Calculated properties

- defect chalcopyrite CdIn2Se4 [I-4], (100) surface: r2SCAN+rVV10 surface energy σ 0.61 J/m²
- (001)-oriented Bi4ZnO9 surface [P2/c]: DFT (r2SCAN) (remark: may be polar) surface energy σ 0.73 J/m²
- (001)-oriented BaNi2Ge surface [Pmmn], without spin polarization: DFT (r2SCAN) surface energy σ 0.54 J/m²
- (101)-oriented Cu4SiP8 surface [I4_1/a]: DFT (r2SCAN) surface energy σ 0.85 J/m²